Simulation summary

Within r2SCAN+rVV10 shifted to the HSE06 gap, C5H9LiO2 (space group P2_1/c, #14) is found to have a refractive index for 589 nm light polarised at an angle of 43° to the a-axis of 1.51, a refractive index (589 nm, 37° from c) of 1.55 and a RI at 589 nm (along b) of 1.58.
Within DFT (r2SCAN), AuSc2Si3 (space group Fmmm, #69) is found to have a (ρλ)_max (worst transport axis) of 31.5 ×10⁻¹⁶ Ω m².
CrNi2S4 (space group Imma, #74) was studied in DFT (r2SCAN), where its Ni 3d orbital occupancy per atom equals 8.5, its Ni 3d-band center vs. EF (occupied states) equals -2.55 eV, its Cr 3d orbital occupancy per atom equals 4.8, its Cr 3d-band center vs. EF (occupied states) equals -2.54 eV, its S 3p orbital occupancy per atom equals 4.6 and its S 3p-band center vs. EF (occupied states) equals -3.89 eV.
ScBeNaTe3 (space group Cmcm, #63) was studied in r2SCAN+rVV10 shifted to the HSE06 gap, where its calculated blueshift of the absorption onset from the bandgap equals 0.15 eV, its threshold energy for direct absorption of 10 per micrometer equals 2.16 eV, its linear absorption coefficient (direct transitions, 589 nm) equals 7.7 per μm and its ideal solar cell efficiency for a 0.5 μm thick absorber with direct absorption only equals 26.0 %.
Ag (space group Im-3m) was studied in DFT (r2SCAN), where its real relative permittivity (n² − k²) at 633 nm equals -18 and its imaginary part of the relative permittivity at 633 nm equals 1.2.
Within DFT (r2SCAN), Al5PdTi4 (space group P4/mmm, #123) is found to have an elastic modulus c11 of 215 GPa, an elastic modulus c12 of 62.9 GPa, an elastic modulus c13 of 97.5 GPa, an elastic modulus c33 of 161 GPa, an elastic modulus c44 of 119 GPa and an elastic modulus c66 of 53.4 GPa.
Within DFT (r2SCAN), Sc6Au5Ga (space group Cmmm) is found to have a formation energy per atom of -0.83 eV atom⁻¹.
AuMn7N2 (space group P4/mmm, #123) was studied in DFT (r2SCAN), where its bare conduction-electron plasma energy Ep equals 3.08 eV, its minimum Drude plasma frequency over polarization directions equals 3.03 eV, its ħω of the lowest plasmon equals 12.27 eV, its solar-weighted absorptance of an optically thick sample equals 53 %, its daylight transmission at 10 nm thickness equals 29 % and its hyperbolic window width equals 0.00 eV.
Within r2SCAN+U, UCs2Br5Cl (space group I4mm, #107) is found to have a net magnetic moment μ of 0.22 μB/atom.
Ti2Ba3S7 (space group I4/mmm, #139) was studied in DFT (r2SCAN), where its volumetric mass density equals 4.17 g/cm³.
Bi5Al2O12 (space group C2/m) was studied in DFT (r2SCAN), where its (ρλ)_max (worst transport axis) equals 155 ×10⁻¹⁶ Ω m² and its spin polarisation of the current equals -94 %.
Within DFT (r2SCAN), Rh4PtZn5 (space group P4/mmm) is found to have an elastic modulus c11 of 267 GPa, an elastic modulus c12 of 164 GPa, an elastic modulus c13 of 162 GPa, an elastic modulus c33 of 269 GPa, an elastic modulus c44 of 110 GPa and an elastic modulus c66 of 111 GPa.
Within DFT (r2SCAN), ordered Ba2.5Sr0.5Mg2 (space group P4/mmm, #123) is found to have a mean Bader effective charge QB of Ba of 0.85 e, a mean Bader effective charge QB of Sr of -0.22 e and a mean Bader effective charge QB of Mg of -1.00 e.
Within r2SCAN+U, CrMnMg6O8 (space group P4/mmm, #123) is found to have a bare plasma frequency ωpl of 1.74 eV, a square root of the mean-square Fermi velocity of 4.89 ×10⁵ m/s, a λ × ρ0 of 81.9 ×10⁻¹⁶ Ω m², a minimum plasma frequency of 0.58 eV, an ωp,max of 2.09 eV and a ρλ product along the best axis of 56.6 ×10⁻¹⁶ Ω m².
Experimentally, Fe17Gd2 (R-3m) has a density of 8.024 g/cm³ (Th2Zn17 type, X-ray density). Within DFT (r2SCAN), Th2Zn17-type Fe17Gd2 is found to have a shear modulus of elasticity of 73.1 GPa, a Young's modulus of 186 GPa, a Poisson ratio (ν) of 0.27, a volumetric mass density of 7.98 g/cm³, a bulk modulus of 135 GPa and a universal anisotropy index (5G_V/GR + KV/KR − 6) of 0.02.
Within DFT (r2SCAN), AgYbSb (space group Pnma, #62) is found to have a mean Bader effective charge QB of Yb of 1.37 e, a mean Bader effective charge QB of Ag of -0.29 e and a mean Bader effective charge QB of Sb of -1.09 e.
Zr7Mg5 (space group Cm, #8) was studied in DFT (r2SCAN), where its shear modulus of elasticity equals 30.7 GPa, its Young's modulus equals 79.7 GPa, its Poisson ratio (ν) equals 0.30, its volumetric mass density equals 4.60 g/cm³, its bulk modulus equals 66.2 GPa and its universal anisotropy index (5G_V/GR + KV/KR − 6) equals 1.3.
Ga3Au4AgSr2 (space group P-4m2, #115) was studied in DFT (r2SCAN), where its shortest Au–Ga distance equals 2.54 Å, its shortest Ag–Au distance equals 2.72 Å and its shortest Sr–Au distance equals 3.39 Å.
Ga4InAgTe8 (space group C2, #5) was studied in r2SCAN+rVV10, where its average QTAIM atomic volume of Ag equals 24.7 Å3, its average QTAIM atomic volume of In equals 24.4 Å3, its average QTAIM atomic volume of Ga equals 18.3 Å3 and its average QTAIM atomic volume of Te equals 40.0 Å3.
Ru2HfSc (space group Fm-3m, #225) was studied in DFT (r2SCAN), where its optical reflectivity R at 450 nm equals 43 %, its optical reflectivity R at 550 nm equals 47 %, its optical reflectivity R at 633 nm equals 49 % and its optical reflectivity R at 650 nm equals 49 %.
MnLaC (space group P-1, #2) was studied in DFT (r2SCAN), where its maximum integrated spin magnetization within an atomic sphere equals 1.98 μB and its energy of the most stable non-altermagnetic spin configuration with respect to the most stable altermagnetic one equals -93 meV per magnetic atom.
Zr2As (space group Pnma, #62) was studied in DFT (r2SCAN) (remark: metallic, and in good metals electrons carry most of the heat), where its bulk-to-shear modulus ratio equals 1.93, its longitudinal sound velocity vL equals 5.53 km/s, its transverse acoustic velocity equals 3.06 km/s, its Debye sound velocity vD equals 3.41 km/s, its characteristic Debye temperature Θ equals 375 K and its lower limit of lattice thermal conductivity equals 0.88 W/(m K).
YPS (space group P4/nmm) was studied in DFT (r2SCAN), where its Y 4d orbital occupancy per atom equals 1.9, its P 3p orbital occupancy per atom equals 3.5, its S 3p orbital occupancy per atom equals 4.7 and its S 3p-band center vs. EF (occupied states) equals -2.68 eV.
Within DFT (r2SCAN), Ca2InSn (space group P4/mmm) is found to have a Ca 3d partial density of states at the Fermi level per eV per Ca atom of 0.28, an In 5s partial density of states at the Fermi level per eV per In atom of 0.075, an In 5p partial density of states at the Fermi level per eV per In atom of 0.55, a Sn 5s partial density of states at the Fermi level per eV per Sn atom of 0.055 and a Sn 5p partial density of states at the Fermi level per eV per Sn atom of 0.47.